Simulation summary

DFT-HSE06 gives CsAt in Pm-3m a calculated band gap of 3.86 eV. DFT-HSE06 predicts that VPO<sub>4</sub> in P6<sub>3</sub>mc has a calculated band gap of 3.66 eV. DFT-HSE06 predicts that Cs<sub>3</sub>Hf<sub>2</sub>P<sub>5</sub>S<sub>18</sub> in Cc has a calculated band gap of 3.16 eV. DFT-HSE06 predicts that ZnBeGe<sub>2</sub>N<sub>4</sub> in I-4 has a calculated band gap of 3.83 eV. DFT-HSE06 predicts that La<sub>3</sub>EuZr<sub>4</sub>O<sub>14</sub> in R-3m has a calculated band gap of 3.02 eV. DFT-HSE06 predicts that ZnIn<sub>2</sub>GeN<sub>4</sub> in I-42m has a calculated band gap of 1.54 eV. DFT-HSE06 gives Mn<sub>2</sub>AuSe<sub>4</sub> in Fd-3m a calculated band gap of 0.00 eV. DFT-HSE06 gives Rb₂La₂USe₆ in No. 12 a calculated band gap of 2.65 eV.